Computed values

crystal, space group, method, remark, result
MgZn₂Se₃, "Cc, No. 9", r²SCAN, signs depend on the cell's orientation, EO coefficient r33 2.23 pm/V; EO coefficient r62 1.50 pm/V; EO coefficient r11 -1.47 pm/V; EO coefficient r21 1.46 pm/V; EO coefficient r42 -1.09 pm/V; EO coefficient r23 -1.06 pm/V
ZnBeTe₂, "R3m, No. 160", r2SCAN and r2SCAN+rVV10, signs depend on the cell's orientation, EO coefficient r33 -1.92 pm/V; EO coefficient r22 1.20 pm/V; EO coefficient r51 0.83 pm/V; EO coefficient r13 0.69 pm/V
CaCu₂F₈, "I422, No. 97", r²SCAN, signs depend on the cell's orientation, EO coefficient r41 -0.84 pm/V
BaSeS2, P-421m, r2SCAN and r2SCAN+rVV10, signs depend on the cell's orientation, EO coefficient r63 0.94 pm/V; EO coefficient r41 0.63 pm/V
ordered Cs₀.₅Li₀.₅NH₂, "P6₂22, No. 180", r²SCAN, signs depend on the cell's orientation, EO coefficient r41 0.94 pm/V
Y3CuGeS7, P63, r²SCAN, signs depend on the cell's orientation, EO coefficient r33 1.06 pm/V; EO coefficient r13 -0.81 pm/V; EO coefficient r51 -0.04 pm/V; EO coefficient r41 -0.04 pm/V
Tl₃SbS₃, "R3m, No. 160", r2SCAN and r2SCAN+rVV10, signs depend on the cell's orientation, EO coefficient r51 1.91 pm/V; EO coefficient r33 -1.56 pm/V; EO coefficient r13 1.24 pm/V; EO coefficient r22 0.37 pm/V
YAl3N4, Cm, r²SCAN, signs depend on the cell's orientation, EO coefficient r23 -2.45 pm/V; EO coefficient r42 -1.81 pm/V; EO coefficient r53 -1.18 pm/V; EO coefficient r33 1.03 pm/V; EO coefficient r31 -0.74 pm/V; EO coefficient r11 -0.44 pm/V
ordered ZnTe₀.₂Se₀.₈, "I4̄m2, No. 119", r²SCAN, signs depend on the cell's orientation, EO coefficient r51 2.67 pm/V; EO coefficient r13 2.64 pm/V
LaVN₃, "P1, No. 1", r²SCAN, signs depend on the cell's orientation, EO coefficient r61 2.08 pm/V; EO coefficient r42 1.95 pm/V; EO coefficient r53 -1.31 pm/V; EO coefficient r31 -1.30 pm/V; EO coefficient r12 1.20 pm/V; EO coefficient r43 -1.09 pm/V
SrSi₇N₁₀, "Pc, No. 7", r²SCAN, signs depend on the cell's orientation, EO coefficient r62 -0.29 pm/V; EO coefficient r53 -0.20 pm/V; EO coefficient r51 0.10 pm/V; EO coefficient r42 0.03 pm/V
SiO₂, "Cc, No. 9", r²SCAN, signs depend on the cell's orientation, EO coefficient r11 -0.64 pm/V; EO coefficient r21 0.31 pm/V; EO coefficient r31 0.25 pm/V; EO coefficient r53 0.24 pm/V; EO coefficient r62 0.21 pm/V; EO coefficient r23 0.17 pm/V
ZrRhSb, "F4̄3m, No. 216", r²SCAN, signs depend on the cell's orientation, EO coefficient r41 -0.62 pm/V
half-Heusler HfCoSb, -, r²SCAN, signs depend on the cell's orientation, EO coefficient r41 -0.48 pm/V
SrCaMgSi₂O₇, "P2₁, No. 4", r²SCAN, signs depend on the cell's orientation, EO coefficient r61 -0.04 pm/V; EO coefficient r52 0.02 pm/V
SrLaMgTaO₆, "Pc, No. 7", r²SCAN, signs depend on the cell's orientation, EO coefficient r62 1.38 pm/V; EO coefficient r53 1.25 pm/V; EO coefficient r33 -1.19 pm/V; EO coefficient r21 0.02 pm/V
YAgTeSe, "P2₁, No. 4", r2SCAN and r2SCAN+rVV10, signs depend on the cell's orientation, EO coefficient r22 2.17 pm/V; EO coefficient r43 1.65 pm/V; EO coefficient r61 -1.38 pm/V; EO coefficient r32 1.32 pm/V; EO coefficient r12 -0.94 pm/V; EO coefficient r63 -0.43 pm/V
Si2(CN2)N2, Aea2, r²SCAN, signs depend on the cell's orientation, EO coefficient r33 0.50 pm/V; EO coefficient r42 0.41 pm/V; EO coefficient r23 -0.25 pm/V; EO coefficient r51 -0.21 pm/V; EO coefficient r13 -0.08 pm/V
InGaS₃, "Cmc2₁, No. 36", r2SCAN and r2SCAN+rVV10, signs depend on the cell's orientation, EO coefficient r23 -3.07 pm/V; EO coefficient r33 0.87 pm/V; EO coefficient r13 -0.75 pm/V; EO coefficient r42 -0.73 pm/V; EO coefficient r51 0.34 pm/V
Tl₂HgSiSe₄, "I4̄2m, No. 121", r2SCAN and r2SCAN+rVV10, signs depend on the cell's orientation, EO coefficient r41 -3.59 pm/V; EO coefficient r63 -1.62 pm/V
As2Se5, Fdd2, r2SCAN and r2SCAN+rVV10, signs depend on the cell's orientation, EO coefficient r51 5.14 pm/V; EO coefficient r42 -3.71 pm/V; EO coefficient r23 -3.23 pm/V; EO coefficient r13 2.14 pm/V; EO coefficient r33 1.50 pm/V
KYP₄O₁₂, "P2₁, No. 4", r²SCAN, signs depend on the cell's orientation, EO coefficient r61 -0.06 pm/V; EO coefficient r63 0.04 pm/V
Ag₃CrO₄F, "P4̄3m, No. 215", r²SCAN, signs depend on the cell's orientation, EO coefficient r41 -3.23 pm/V
Ga₃AsS₃, "Cm, No. 8", r²SCAN, signs depend on the cell's orientation, EO coefficient r53 1.21 pm/V; EO coefficient r13 -1.19 pm/V; EO coefficient r62 -0.45 pm/V; EO coefficient r21 -0.07 pm/V
SeS₂, "P1, No. 1", r2SCAN and r2SCAN+rVV10, signs depend on the cell's orientation, EO coefficient r62 4.80 pm/V; EO coefficient r21 2.81 pm/V; EO coefficient r22 2.41 pm/V; EO coefficient r52 -2.01 pm/V; EO coefficient r63 -1.64 pm/V; EO coefficient r41 -1.23 pm/V
MgBeS₂, "Cm, No. 8", r²SCAN, signs depend on the cell's orientation, EO coefficient r42 -0.79 pm/V; EO coefficient r23 -0.57 pm/V; EO coefficient r11 0.41 pm/V; EO coefficient r62 -0.26 pm/V; EO coefficient r53 -0.16 pm/V; EO coefficient r33 -0.14 pm/V
CaSnTeO₆, "P312, No. 149", r²SCAN, signs depend on the cell's orientation, EO coefficient r22 -0.08 pm/V; EO coefficient r41 -0.04 pm/V
Mg₂HgTe₃, "Cc, No. 9", r2SCAN and r2SCAN+rVV10, signs depend on the cell's orientation, EO coefficient r42 -3.86 pm/V; EO coefficient r13 -3.08 pm/V; EO coefficient r31 -0.99 pm/V; EO coefficient r53 0.46 pm/V
CaSb2S4, C2, r2SCAN and r2SCAN+rVV10, signs depend on the cell's orientation, EO coefficient r63 3.76 pm/V; EO coefficient r41 3.19 pm/V; EO coefficient r22 -2.70 pm/V; EO coefficient r32 1.11 pm/V; EO coefficient r12 -1.11 pm/V; EO coefficient r61 -1.05 pm/V
ordered InSe₀.₇₅S₀.₂₅, "P6₃mc, No. 186", r2SCAN and r2SCAN+rVV10, signs depend on the cell's orientation, EO coefficient r13 0.35 pm/V; EO coefficient r51 0.34 pm/V; EO coefficient r33 -0.10 pm/V
PNF₂, "Cmc2₁, No. 36", r2SCAN and r2SCAN+rVV10, signs depend on the cell's orientation, EO coefficient r23 1.75 pm/V; EO coefficient r33 -1.62 pm/V; EO coefficient r42 0.87 pm/V; EO coefficient r13 0.49 pm/V; EO coefficient r51 0.24 pm/V
WMo₂S₆, "P6̄m2, No. 187", r2SCAN and r2SCAN+rVV10, signs depend on the cell's orientation, EO coefficient r22 0.09 pm/V